free-standing (011) slab of polar orthorhombic (Pca21) HfO₂ with 8 cation layers, c as the polar axis, unpassivated, surface polarity assigned as cleaved | one-shot HSE06 on r2SCAN+rVV10 orbitals and geometries (remark: not checked against measurements; the film left that phase as it relaxed, and what it became depends on the search) | surface excess energy per unit area relative to the parent crystal, averaged over both sides 1.325 J m⁻² | ΔE vs. bulk monoclinic (P21/c) 455.8 meV per cation
free-standing (001) slab of polar orthorhombic (Pca21) Hf₀.₅Zr₀.₅O₂ with 4 cation layers, each surface loses 2 O per 26 Å² cell and gains 2 F per atom lost, polar direction c, Hf and Zr ordered in alternate layers, face polarities refer to the film as cut | r2SCAN+rVV10 (remark: not checked against measurements; the film left that phase as it relaxed, and what it became depends on the search) | slab excess energy over the bulk crystal and isolated HF and H₂O at 0 K, divided by the combined area of both faces -1.436 J m⁻² | energy above the monoclinic bulk (space group P21/c), with HF and H₂O referenced to the free molecules at 0 K -553.2 meV per cation | electron potential energy in vacuum outside the positive polar surface minus that outside the negative one 0.00 eV
a free-standing (110) film of 8 cation layers cut from cubic (Fm-3m) ZrO2, with 3 H2O taken up on each face per 36 Å² cell | r2SCAN+rVV10 (remark: not checked against measurements; the film left that phase as it relaxed, and what it became depends on the search) | surface excess energy per unit area relative to the parent crystal and gaseous H₂O at 0 K, averaged over both sides -0.452 J m⁻² | formation energy relative to monoclinic P21/c bulk and gas-phase H₂O at 0 K 9.4 meV per cation